Compound  Space group  Method  Result
monoclinic PbCdOCl2  P21/c  HSE06  calculated bandgap energy 4.36 eV
monoclinic rubidium lithium indium fluoride (Rb2LiInF6)  C2/c  r²SCAN  calculated minimum vertical gap between the valence and conduction bands 6.27 eV